DFT results

When the (10-10) surface of Ca2Mg3Zn [P63/mmc] (15.9 Å film) is calculated with DFT (LDA), the work function is 3.1 eV.

When the (101) face of Hf₄NiAl [#124] (slab thickness = 4.1 Å) is calculated with r2SCAN+rVV10, the work function is 3.8 eV.

When the (001) face of Rh₈Sn [#139] (slab thickness = 5.8 Å) is calculated with DFT-HSE06, the work function is 4.9 eV.

We ran DFT-PBEsol on the (010) face of MgScGa [#62] (slab thickness = 8.7 Å) and found that its work function is 3.8 eV.

When the (010) face of CoRhAs₂ [#11] (slab thickness = 5.3 Å) is calculated with DFT-PBEsol, the work function is 4.9 eV.

When the (110) surface of TiAu2Zn2 [Cmcm] (8.2 Å film) is calculated with vdW-DF-cx, the work function is 3.9 eV.

We ran DFT-PBEsol on the (110) face of CrB-type YGe (slab thickness = 3.9 Å) and found that its work function is 2.8 eV.

We ran DFT-PBEsol on the (010) face of Ni₂Zr₃Ge₄ [#12] (slab thickness = 6.0 Å) and found that its work function is 4.4 eV.

We ran DFT-r2SCAN on the (100) surface of Ta4VGe3 [I4/mcm] (10.0 Å film) and found that its work function is 4.5 eV.

When the (110) surface of MgY3Ir2 [P4/mmm] (9.8 Å film) is calculated with r2SCAN+rVV10, the work function is 3.5 eV.

When the (110) face of MgYAu₂ [#123] (slab thickness = 4.8 Å) is calculated with WC, the work function is 3.5 eV.

When a (001) film of Ti5WRu6 (about 13 Å thick ({110} on the underlying cubic axes), with Ir for the outermost Ru) is calculated with optB88-vdW, the work function is 4.2 eV.

We ran DFT-r2SCAN on the (100) face of Y₂Pt₂In [#127] (slab thickness = 3.8 Å) and found that its work function is 2.8 eV.

We ran HSE03 on the (100) face of CoNi₃Cu₂ [#31] (slab thickness = 6.2 Å) (remark: doubtful) and found that its work function is 4.3 eV.

We ran HISS on the (110) surface of ScHfRhCo [F-43m] (4.5 Å film) and found that its work function is 3.9 eV.

When the (111) face of Ti₆Al₂C [#225] (slab thickness = 4.7 Å) is calculated with PBEsol+SOC, the work function is 4.3 eV.

When the (001) face of Hf₄TiC₂N₃ [#71] (slab thickness = 7.9 Å) is calculated with DFT-PBEsol, the work function is 3.7 eV.

We ran DFT-r2SCAN on the (10-10) surface of Nb2Co3Sn [P63/mmc] (8.6 Å film) and found that its work function is 4.2 eV.

We ran DFT-r2SCAN on the (110) face of La₈AuZn₂ [#12] (slab thickness = 10.0 Å) and found that its work function is 2.8 eV.

When the (001) surface of SrMg2Rh [Cmcm] (8.0 Å film) is calculated with r2SCAN+SOC, the work function is 3.5 eV.

When a (112̄0)-oriented film of BaPdAgZn (around 9 Å in thickness) is calculated with mBEEF, the work function is 3.2 eV.

When the (11-20) surface of BaNi2Ge [R-3m] (4.1 Å film) is calculated with DFT-PBEsol (remark: doubtful), the work function is 3.1 eV.

We ran DFT-HSE06 on the (110) face of Sc₄CoCu₃ [#123] (slab thickness = 8.9 Å) (remark: doubtful) and found that its work function is 3.5 eV.

We ran v2-sregTM on the (101) surface of HfAgGe2 [P4/nmm] (10.7 Å film) and found that its work function is 4.9 eV.